First-principles data

Si(111):H with one H per top Si, etch step (*Si)2SiBr2 + Br(g) → (*Si)SiBr3 + *Si• (Br• breaking the Si-Si back bond; once the site has reacted with 1 HBr), lateral cell area of 1.15 nm² / r2SCAN+rVV10 (remark: without the halogen atom's spin-orbit coupling) / zero-point energy change upon adsorption prior to reaction: 0.01 eV
Si0.5Ge0.5(100)-2×1 capped with one F per dimer atom, etch step (*Si)GeF3 + H(g) → *Si• + GeHF3(g) (H• breaking the last Ge-Si back bond, from the Ge side; once the site has reacted with 2 F2), 1.22 nm² cell, Ge site starting with 1.70, 1.74 and 1.75 Å bonds to F and one 2.38 Å bond to Si / r2SCAN+rVV10 (remark: one random arrangement of the alloy) / zero-point energy change upon adsorption prior to reaction: 0.02 eV / change in zero-point energy from the separated reactants to the separated products: 0.18 eV
otherwise hydrogen-covered 4H-SiC(11-20), reaction H(g) + CH3* → CH2* + H2(g) (abstraction by a radical) at a surface Si atom, H* on an C next to the site, 1.07 nm² cell / r2SCAN+rVV10 / ZPE shift of the initial-state adsorption energy (before reaction): 0.00 eV / zero-point correction to ΔE_rxn, from the separated reactants to the separated products: -0.09 eV
GaN(0001), with three F for every four top Ga atoms, etch step *GaF + HF(g) → *GaF-F + H (on 1 N) (HF splitting its H-F bond), at a site where one N atom starts bonded to Ga at 1.95, Ga at 1.95, Ga at 1.95, Ga at 1.97 Å, 1.05 nm² cell / r2SCAN+rVV10 (remark: the polar slab has an unscreened field) / zero-point energy change upon adsorption prior to reaction: 0.05 eV / ΔE_ZPE for the reaction, from isolated reactants to product: 0.11 eV